Compound  Method  Remark  Result
(30-34) twin in TaN (WC prototype)  r2SCAN meta-GGA  a lower structure may exist  shortest distance between two nitrogen atoms 2.44 Å; closest N-Ta distance 2.07 Å; shortest distance between two tantalum atoms 2.83 Å
the Σ75 (7-51)[11-2] symmetric tilt grain boundary in rock-salt ZrN  r2SCAN meta-GGA  -  shortest nitrogen-nitrogen distance 2.84 Å; minimum N–Zr separation 2.04 Å; shortest zirconium-zirconium distance 3.06 Å